1. La1 Rh2 Zn4 [#136]: DFT-r2SCAN shear modulus 25 GPa, Young's modulus 70 GPa
2. Ca1 O5 Si1 Ti1 [#15]: DFT-r2SCAN shear modulus 75 GPa, Young's modulus 191 GPa
3. C1 Fe2 Si1 Th1 [#63]: DFT-r2SCAN shear modulus 90 GPa, Young's modulus 223 GPa
4. YZr4N5 [Immm]: DFT-r2SCAN shear modulus 157 GPa, Young's modulus 387 GPa
5. LaAuO3 [Pbcm]: DFT-PBEsol shear modulus 50 GPa, Young's modulus 131 GPa
6. F12 Li2 Mn5 [#14]: r2SCAN+U shear modulus 29 GPa, Young's modulus 77 GPa
7. h-GaTe: r2SCAN+rVV10 shear modulus 17 GPa, Young's modulus 42 GPa
8. Ge1 La6 Sb2 [#38]: r2SCAN+rVV10 shear modulus 27 GPa, Young's modulus 68 GPa
9. Ba1 In2 Mg2 [#139]: r2SCAN+rVV10 shear modulus 25 GPa, Young's modulus 62 GPa
10. La2AlTe [Cmcm]: DFT-r2SCAN shear modulus 29 GPa, Young's modulus 75 GPa
11. Al3 Sc12 Zr1 [#187]: DFT-r2SCAN shear modulus 38 GPa, Young's modulus 95 GPa
12. Cl1 O1 Rb3 [#62]: r2SCAN+rVV10 shear modulus 7 GPa, Young's modulus 18 GPa